the reaction MoO(acac)2(OH)* → MoO2(acac)2* + H* on Mo(110), acac: acetylacetonate by RPBE//rev-vdW-DF2 (remark: the program warned about an electronic state) -> activation barrier from the adsorbed reactant 1.16 eV
reaction Ru(chd)(CO)3* → Ru(CO)3* + chd* on Ru(0001) precovered with 10.1 H per nm², 1.59 nm² cell, chd: 1,3-cyclohexadiene by rev-vdW-DF2 (remark: this method missed its lab check on clean surfaces' barriers; the barrier may be too high, as the path starts above the reactants' lowest state; the search may have missed a lower arrangement of the layer; only an estimate, as no saddle converged) -> activation barrier from the adsorbed reactant 1.50 eV, energy of the transition state relative to the gas-phase reactant -1.63 eV